DFT results

Q: What does DFT-r2SCAN give for Rb4MoS4 (P-43m, cubic) (shear strain of +3.6% between the [110] and [001] directions)?
A: The calculated band gap is 0.81 eV.

Task: estimate the MACE-MPA-0 (machine-learned potential) result for Ni4In3 (I4/mmm) (remark: doubtful: it relaxed to a cell whose proportions differ from the given one's by over 8%).
Answer: average volume per atom 15.3 Å³/atom

Q: What does r²SCAN+D3(BJ) give for C14H10Br4FeS9 (P-1, triclinic) (remark: without LO-TO splitting)?
A: The maximum zone-center phonon frequency (no LO-TO splitting) is 3130 cm^-1.

Task: estimate the r²SCAN0 result for Cu2HgSiS2Se2 (Fmm2, orthorhombic).
Answer: calculated smallest valence-to-conduction band gap at the same k-point 2.257 eV

Q: What does PET-OMat-S (machine-learned potential) give for CaPt2As (I-42d) (remark: without LO-TO splitting)?
A: The maximum zone-center phonon frequency (no LO-TO splitting) is 321 cm^-1.

Q: What does DFT-PBEsol give for alpha-NaHg (at 4 GPa)?
A: The calculated band gap is 0.00 eV.

Q: What does SCAN give for CaCdMo2O8 (I-4, tetragonal) (in the SrCaMo2O8 lattice)?
A: The onset of the high-absorption region (α ≥ 10/μm) is 4.104 eV, the reflectance (589 nm) is 15.16 %, the optical constant n at 589 nm is 2.275, the optical extinction coefficient at a wavelength of 589 nm is 0.000, the optical constant n at 193 nm is 2.330 and the optical extinction coefficient at a wavelength of 193 nm is 0.710.

Task: estimate the HISS result for Nb8Pt (Fmmm).
Answer: average volume per atom 17.3 Å³/atom

Q: What does MACE-MPA-0+D3(BJ) (machine-learned potential) give for CdHgZn2Te4 (Aem2, orthorhombic) (Cm chemical order, 62% hetero-pairs)?
A: The average volume per atom is 31.7 Å³/atom.

Task: estimate the DFT-r2SCAN result for Nb2MoSe8 (C2/m, monoclinic).
Answer: E_f -0.31 eV per atom

Task: estimate the DFT (LDA) result for AgCuPdSn (Pmmm).
Answer: calculated band gap 0.00 eV

Q: What does PBE+U give for BaNi2HfO6 (R-3c, rhombohedral)?
A: The average volume per atom is 15.0 Å³/atom.

Task: estimate the DFT-r2SCAN result for In3AlN3As (Pm) (+2.4% biaxial strain in the (100) plane, other dimensions held).
Answer: E_strain 15.47 meV per atom and mean in-plane stress σ_∥ (positive = tensile) 5.970 GPa

Task: estimate the DFT-PBEsol result for Fe2Co3Pt (P-3m1) (-1.2% uniaxial strain along [0001]).
Answer: mean strain normal to the load axis 0.258 %

Q: What does DFT (LDA) give for Pt2CoNiGe2 (P-4m2) (remark: doubtful: it includes the strain energy of another functional's geometry)?
A: The E_f is -0.37 eV per atom.

Q: What does CHGNet 0.3.0 (machine-learned potential) give for Zr3Nb3Ir2 (Pmm2, orthorhombic)?
A: The average volume per atom is 18.6 Å³/atom.

Q: What does PET-MAD-S 1.6+D3(BJ) (machine-learned potential) give for tetragonal silver gallium disulfide (biaxially strained by +3.6% in the (100) plane, cell otherwise fixed)?
A: The E_strain is 21.64 meV per atom and the mean in-plane stress σ_∥ (positive = tensile) is 4.236 GPa.

Q: What does GFN1-xTB (tight binding) give for In4AlN5 (Cm, monoclinic)?
A: The average volume per atom is 16.2 Å³/atom.

Task: estimate the r²SCAN+rVV10 result for h-BN (P63/mmc) (+0.5% uniaxial strain along [1-100]).
Answer: a-axis length 2.510 angstrom, c lattice constant 6.534 angstrom, volumetric mass density 2.319 g/cm3, mean nearest-neighbour distance 1.446 angstrom, shortest center-to-vertex distance in the N coordination polyhedron 1.446 angstrom and d_max from N to its first coordination shell 1.450 angstrom
In the lab, unstrained BN (hexagonal, graphite-type, P63/mmc) shows a = 2.504, c = 6.6 Å. In the lab, unstrained BN (layered, graphite-like, P63/mmc) shows a density of 2.25 g/cm³.

Task: estimate the DFT-HSE06 result for Be8ZrTa3 (Fmmm).
Answer: average volume per atom 11.8 Å³/atom

Q: What does HSEsol give for LaAgSbF (P4/nmm, tetragonal) (uniaxial ε_[001] = -3%, ε_⊥ = 0) (remark: doubtful: the gap is so narrow that the bands may be crossed or inverted)?
A: The calculated smallest valence-to-conduction band gap at the same k-point is 0.126 eV.

Task: estimate the DFT-PBEsol result for Na4HgP2 (R-3m, rhombohedral).
Answer: harmonic average of the effective mass of holes over crystal directions 0.729 mₑ

Q: What does DFT-PBEsol give for MnFe3Sn4 (R3, rhombohedral)?
A: The electronic DOS in a window of about ±0.2 eV centered on the Fermi energy is 0.970 states/eV per atom, the spin polarisation near the Fermi level is -56.03 % and the highest spin magnetic moment among all atomic sites is 2.576 μ_B.

Task: estimate the DFT-PBEsol result for USbBi (P4/nmm, tetragonal) (+2.4% (001) biaxial strain).
Answer: electronic DOS in a window of about ±0.4 eV centered on the Fermi energy 2.342 states/eV per atom, highest spin magnetic moment among all atomic sites 2.050 μ_B, E_strain 17.64 meV per atom and mean in-plane stress σ_∥ (positive = tensile) 3.965 GPa

Q: What does HSE06+D3 give for C18H16N2O4 (P-1, triclinic) (biaxially strained by -3% in the (100) plane, cell otherwise fixed)?
A: The mean nearest-neighbour distance is 1.123 angstrom, the shortest center-to-vertex distance in the C coordination polyhedron is 1.080 angstrom and the d_max from C to its first coordination shell is 1.468 angstrom.

Task: estimate the rVV10 result for C8H9NSe (P-1, triclinic) (biaxially strained by +1.5% in the (001) plane, cell otherwise fixed) (remark: doubtful).
Answer: harmonic average of the effective mass of holes over crystal directions 3.393 mₑ

Q: What does DFT-r2SCAN give for Sc2Al3SiGe (P-1, triclinic) (P-1 chemical order, 0% hetero-pairs)?
A: The electronic DOS in a window of about ±0.4 eV centered on the Fermi energy is 0.289 states/eV per atom and the energy relative to the ordered Cm structure is -1.031 meV per atom.

Q: What does DFT-r2SCAN give for indium(II) telluride (Fm-3m, cubic) (-1% uniaxial strain parallel to [110])?
A: The volumetric mass density is 6.674 g/cm3, the mean nearest-neighbour distance is 3.105 angstrom, the shortest center-to-vertex distance in the Te coordination polyhedron is 3.105 angstrom, the d_max from Te to its first coordination shell is 3.128 angstrom and the mean strain normal to the load axis is 0.352 %.
When unstrained InTe (tetragonal, I4/mcm) is measured, the density is 6.29 g/cm³.

Q: What does vdW-DF-cx give for Pt7Ni4 (P-1, triclinic) (+2% (010) biaxial strain)?
A: The electronic DOS in a window of about ±0.4 eV centered on the Fermi energy is 1.511 states/eV per atom, the spin polarisation near the Fermi level is -35.48 % and the highest spin magnetic moment among all atomic sites is 0.761 μ_B.

Task: estimate the r²SCAN+D3(BJ) result for VReSe3Te (Pm, monoclinic) (biaxially strained by -3% in the (001) plane, cell otherwise fixed).
Answer: electronic DOS in a window of about ±0.2 eV centered on the Fermi energy 0.305 states/eV per atom, E_strain 27.55 meV per atom and mean in-plane stress σ_∥ (positive = tensile) -7.292 GPa

Q: What does DFT-HSE06 give for Sr4MgO5 (I4/m, tetragonal)?
A: The calculated smallest valence-to-conduction band gap at the same k-point is 5.043 eV.

Q: What does LDA (VWN) give for Mn5Pt (Cmmm, orthorhombic)?
A: The electronic DOS in a window of about ±0.4 eV centered on the Fermi energy is 1.110 states/eV per atom and the highest spin magnetic moment among all atomic sites is 2.206 μ_B.